Calculated properties

Calculations on antifluorite dilithium selenide (space group Fm-3m, no. 225) (-1% strain applied along the [111] axis) with DFT-PBEsol yield a minimum optical phonon frequency ω_min at the Γ point (imaginary modes negative) of 285.2 1/cm, a lattice thermal conductivity at room temperature, averaged over x, y and z of 11.19 W/m-K, a κ_lat ⊥ c at room temperature of 10.84 W/m-K, a lattice contribution to the c-axis thermal conductivity at room temperature of 11.88 W/m-K and an orientation-averaged phonon thermal conductivity at room temperature for isotopically pure material of 12.25 W/m-K.